crystal & system & method & remark & result \\
\hline
β-Si3N4(0001) with 6.0 NH2 and 6.0 NH per nm² & band of the antisymmetric deformation of CH3 bonded to N (8 modes per cell) at the reacting site before the step N-Hf(NH2)(NMe2)2* + NH3 → N-Hf(NH2)2(NMe2)* + HNMe2 (earlier: Hf(NMe2)4 binds at N-H and loses NMe2 as HNMe2, then NH3 replaces the grafted group's NMe2 with NH2, releasing HNMe2), 1.5 nm² cell & r2SCAN+rVV10 & such values missed their lab check in r2SCAN+rVV10 & ω_harm (lowest mode of the band) 1451 1/cm; harmonic wavenumber of the highest mode in the band 1499 1/cm; harmonic IR band position for out-of-plane polarization 1480 1/cm; harmonic wavenumber ν̃ probed by an in-plane electric field 1471 1/cm \\
H/Si(100)-(2×1) at 1 ML coverage (one H on each dimerized Si) & band of the C-N stretch of N bonded to C and Mo (mixed with the Mo-N stretch of N bonded to C and Mo; the 3rd highest in wavenumber of 3 such; 2 modes per cell) at the reacting site after the step Si-H* + Mo(NtBu)2(NMe2)2 → Si-Mo(NtBu)2(NMe2)* + HNMe2, cell area 1.2 nm² & r2SCAN+rVV10 & the product may have lower forms & ω_harm (lowest mode of the band) 592 1/cm; harmonic wavenumber of the highest mode in the band 621 1/cm \\
amorphous SiO₂ surface with 2.1 trimethylsiloxy and 2.1 OH groups per nm² & band of the antisymmetric Si-C stretch of CH3 bonded to Si (mixed with the rock of CH3 bonded to Si; 5 modes per cell), cell area 1.5 nm² & r2SCAN+rVV10 & such values missed their lab check in r2SCAN+rVV10; one small patch, and a learned potential made the glass; less sure, as it couples to atoms that were held & ω_harm (lowest mode of the band) 689 1/cm; harmonic wavenumber of the highest mode in the band 699 1/cm \\
amorphous InGaZnO4 with 6.9 OH per nm² & band of the Ga-O stretch of OH bonded to Ga (mixed with the Sn-O stretch of O bonded to Ga, In and Sn; Ga-O stretch of O bonded to Ga, In and Sn; 2 modes per cell) at the reacting site after the step O-SnMe3* + H2O → O-SnMe2(OH)* + CH4 (earlier: SnMe4 binds at O-H and loses Me as CH4), 1.2 nm² cell & r2SCAN+rVV10 & such values missed their lab check in r2SCAN+rVV10; one small patch, and a learned potential made the glass; the product may have lower forms & ω_harm (lowest mode of the band) 657 1/cm; harmonic wavenumber of the highest mode in the band 663 1/cm \\
clean Ru(0001) surface & band of the Ru-F stretch of F bonded to Ru and W (2 modes per cell) at the reacting site after the step WF4* → WF3* + F* (earlier: WF6 dissociates at its bond to F, then the fragment gives F to the face), cell area 1.0 nm² & r2SCAN+rVV10 & such values missed their lab check in r2SCAN+rVV10; the product may have lower forms & ω_harm (lowest mode of the band) 329 1/cm; harmonic wavenumber of the highest mode in the band 342 1/cm \\
bare Ir(111) & band of the rock of CH3 bonded to C (mixed with the twist of CH2 bonded to C and Ir; the lower in wavenumber of 2 such; 2 modes per cell) at the reacting site before the step Et* + H* → C2H6 (earlier: C2H6 dissociates at a bond to H), 1.0 nm² cell & r2SCAN+rVV10 & such values missed their lab check in r2SCAN+rVV10 & ω_harm (lowest mode of the band) 911 1/cm; harmonic wavenumber of the highest mode in the band 945 1/cm \\